Computed values

- wurtzite GaN, cadmium replacing gallium next to magnesium replacing gallium, in its lowest form at each charge: hybrid DFT (HSE06) (remark: not checked against measurements) lowest principal elastic dipole moment at charge -1 and E$_{F}$ = E$_{v}$ (positive sign: defect expands the lattice) 11.1 eV, middle of the three eigenvalues of the elastic dipole P, charge state q = -1, Fermi level pinned at the VBM, P > 0 for expansion 16.1 eV, maximum eigenvalue of the elastic dipole tensor P$_{ij}$ for q = -1 and E$_{F}$ = E$_{VBM}$ (positive = expansive) 16.7 eV
- cubic Sc$_{2}$O$_{3}$ [Ia$\bar{3}$], fluorine replacing oxygen next to nitrogen replacing oxygen, in its lowest form at each charge: hybrid DFT (HSE06) (remark: the supercell may bias an open shell's anisotropy; not checked against measurements) lowest principal elastic dipole moment at charge -1 and E$_{F}$ = E$_{v}$ (positive sign: defect expands the lattice) 5.8 eV, middle of the three eigenvalues of the elastic dipole P, charge state q = -1, Fermi level pinned at the VBM, P > 0 for expansion 7.8 eV, maximum eigenvalue of the elastic dipole tensor P$_{ij}$ for q = -1 and E$_{F}$ = E$_{VBM}$ (positive = expansive) 9.7 eV
- monoclinic ZrO$_{2}$, yttrium replacing zirconium next to yttrium replacing zirconium, in its lowest form at each charge: hybrid DFT (HSE06) (remark: the pair may not be bound; not checked against measurements) lowest principal elastic dipole moment at charge -2 and E$_{F}$ = E$_{v}$ (positive sign: defect expands the lattice) 11.4 eV, middle of the three eigenvalues of the elastic dipole P, charge state q = -2, Fermi level pinned at the VBM, P > 0 for expansion 18.1 eV, maximum eigenvalue of the elastic dipole tensor P$_{ij}$ for q = -2 and E$_{F}$ = E$_{VBM}$ (positive = expansive) 23.7 eV
- c-Si, carbon at a substitutional site next to platinum at a substitutional site, in its lowest form at each charge: DFT (r2SCAN) lowest principal elastic dipole moment at charge -1 and E$_{F}$ = E$_{v}$ (positive sign: defect expands the lattice) -24.7 eV, middle of the three eigenvalues of the elastic dipole P, charge state q = -1, Fermi level pinned at the VBM, P > 0 for expansion -18.0 eV, maximum eigenvalue of the elastic dipole tensor P$_{ij}$ for q = -1 and E$_{F}$ = E$_{VBM}$ (positive = expansive) -7.1 eV
- wurtzite AlN [P63mc], Y on Al's site next to interstitial N, in its lowest form at each charge: DD-r²SCAN (remark: not checked against measurements) minimum principal component of the elastic dipole tensor for q = 0 (positive = expansive) 17.9 eV, P$_{2}$ (q = 0), elastic dipole tensor eigenvalue with P$_{1}$ ≤ P$_{2}$ ≤ P$_{3}$ (positive for expansion) 35.9 eV, maximum eigenvalue of the elastic dipole tensor P$_{ij}$ for q = 0 (positive = expansive) 38.1 eV
- monoclinic HfO2 [P21/c], Lu on Hf's site next to Y on Hf's site, in its lowest form at each charge: hybrid DFT (HSE06) (remark: the pair may not be bound; not checked against measurements) lowest principal elastic dipole moment at charge -2 and E$_{F}$ = E$_{v}$ (positive sign: defect expands the lattice) 12.4 eV, middle of the three eigenvalues of the elastic dipole P, charge state q = -2, Fermi level pinned at the VBM, P > 0 for expansion 16.8 eV, maximum eigenvalue of the elastic dipole tensor P$_{ij}$ for q = -2 and E$_{F}$ = E$_{VBM}$ (positive = expansive) 23.2 eV
- HfZrO$_{4}$ [Pc], aluminum replacing zirconium next to titanium replacing hafnium, an ordered alloy, in its lowest form at each charge: DD-r²SCAN (remark: the supercell may bias an open shell's anisotropy; not checked against measurements) lowest principal elastic dipole moment at charge -2 and E$_{F}$ = E$_{v}$ (positive sign: defect expands the lattice) -8.4 eV, middle of the three eigenvalues of the elastic dipole P, charge state q = -2, Fermi level pinned at the VBM, P > 0 for expansion -1.2 eV, maximum eigenvalue of the elastic dipole tensor P$_{ij}$ for q = -2 and E$_{F}$ = E$_{VBM}$ (positive = expansive) 4.9 eV
- beta-Ga$_{2}$O$_{3}$, magnesium replacing gallium next to sulfur replacing oxygen, in its lowest form at each charge: DFT (r2SCAN) (remark: not checked against measurements) lowest principal elastic dipole moment at charge +3 and E$_{F}$ = E$_{v}$ (positive sign: defect expands the lattice) 10.5 eV, middle of the three eigenvalues of the elastic dipole P, charge state q = +3, Fermi level pinned at the VBM, P > 0 for expansion 18.2 eV, maximum eigenvalue of the elastic dipole tensor P$_{ij}$ for q = +3 and E$_{F}$ = E$_{VBM}$ (positive = expansive) 32.6 eV